Simulation summary

N12 gives Ni3ZrHf [Cmc21] a volume of 15 Å³ per atom.
M08-SO gives BiTaY2O8 [I-4m2] a calculated band gap of 6.6 eV.
r2SCAN gives neutral Al(Ni) in Al3Ni2La [P6/mmm] (vs. pure elements, 54 atoms/cell) a formation energy of 0.3 eV.
MACE-MPA-0 (machine-learned potential) predicts that Zr5Se2S2 [C2/m] has a shear modulus (Hill average) of 32.42 GPa, a Young's modulus (Hill average) of 84.87 GPa, a highest zone-centre vibration of the computed cell of 277.9 cm⁻¹, an energy of mixing from Zr5Se4 and Zr5S4 in the I4/m structure of 6.167 meV/atom, a Poisson's ratio (Hill average) of 0.309 and a longitudinal speed of sound in a polycrystal of 4.462 km/s.
rVV10 predicts that ScY2H3I6 [Cm] has a bulk modulus of 30 GPa.
r2SCAN+SOC predicts that the (110) surface of Zr3Ti2Ag [P4/mmm] (4.3 Å film) has a surface energy of 1.5 J/m².
HSE06 gives Be(Al) (next to 1 As and 3 P) in AlGa2PAs2 [P3m1] (site fraction 1/8) a calculated widest gap near the Fermi level of 1.841 eV and a calculated gap between filled and empty levels of 0.000 eV.
r2SCAN predicts that the Ag5MgCa(100) surface [I-4m2] (slab thickness = 3.5 Å) has a surface energy of 1.0 J/m².
r2SCAN gives Pb4Sn2SeTe5 [P3m1] (remark: doubtful: the cell may not be fully relaxed) a calculated widest gap near the Fermi level of 0.714 eV and a calculated gap between filled and empty levels of 0.714 eV.
r2SCAN+D3(BJ)-ATM gives the Ca2SrTe3(010) surface [Immm] (slab thickness = 9.6 Å) an electron affinity of 2.6 eV.
PET-OMat-S (machine-learned potential) gives TaMoNb4W10 [Amm2] a formation energy of 0.0 eV per atom.
r2SCAN+rVV10 predicts that Cu substituting for Ge (site 2 of 3) in SnGe3Te4 [Pm] (1 in 12) has a substitution energy of 0.3 eV.
HSE06 gives neutral H(i) in TiSiC2 [P-4m2] (calculated in a cell of 32 atoms) a calculated widest gap near the Fermi level of 1.666 eV and a calculated gap between filled and empty levels of 0.000 eV.
PET-OMat-S (machine-learned potential) predicts that Al substituting for B in GaBNP [Pmc21] (1 in 8) has a substitution energy of -0.7 eV.
HSE06+D3(BJ) predicts that a sheet of Fe3GeTe2 [P63/mmc] (2 layers) (remark: doubtful: the cells may be in different spin or electronic states, so their differences needn't come from the stated change) has a magnetic moment of 1.3 μB per atom.
vdW-DF gives Pb(Sr) (10-fold site) in RuSrO3 [C2221] (site fraction 1/8) (remark: doubtful: it includes the strain energy of another functional's geometry) a substitution energy of 4.6 eV.